crystal	system	theory	GeH center-of-mass kinetic energy along the surface normal at 124.71 fs [eV]	GeH center-of-mass kinetic energy along the surface normal at 154.81 fs [eV]	GeH center-of-mass kinetic energy along the surface normal at 187.88 fs [eV]
Ge(100)-(2×1) where each dimer bears one OH on one atom and one H on the other, the OH all on the same side of the row	recoil ejection of GeH from the surface, recoil: 8.223 eV to whole GeH, direction: outward normal, Ge-Ge bonds to surface: 3, depth of group's Ge below highest atom: 2.12 Å, cell: 1.28 nm², temperature: 0 K, one trajectory	r2SCAN molecular dynamics	1.19	0.97	0.83